Q: What does r²SCAN give for tetragonal RhTa2(101) (space group I4/mcm, no. 140) (11.9 Å film)?
A: The near-Fermi-level density of states (DOS, window half-width ≈ 0.2 eV) is 0.895 states/eV per atom.

Q: What does r²SCAN give for Cu substituting for Ir (next to 1 Cr and 11 Ir) in CrIr8 (space group I4/mmm) (1 in 24)?
A: The near-Fermi-level density of states (DOS, window half-width ≈ 0.4 eV) is 0.846 states/eV per atom.